Calculations on atomic O adsorbed on β-Si3N4(0001) carrying NH2 (6.0 per nm²) and NH (6.0 per nm²) (coverage 0.67 per nm²) with RPBE-D3//r²SCAN+rVV10 (remark: not checked against measurements; at best metastable, as a reacted form is lower in r2SCAN+rVV10) yield an adsorption energy E_ads (negative = exothermic) of -2.43 eV and an E_ads (vs. ½ O2) of 0.46 eV.
With LAK on r²SCAN geometries, we obtain for an O atom (bonded to 1 In and 3 Zn; to 1 In and 4 Zn without the defect; 3.29 Å from the defect) at an O vacancy holding two H (charge 0; as two H on metals; the missing O was bonded to 1 In and 3 Zn; nearest metals Zn at 1.9 Å, Zn at 2.1 Å, Zn at 2.2 Å, In at 2.3 Å and Zn at 3.0 Å) in amorphous In-Zn mixed oxide with a molar In-to-Zn ratio of 1:3 (remark: such values missed their lab check; a learned potential made the glass) a ¹⁷O quadrupole coupling constant (C_Q) of 2.01 MHz.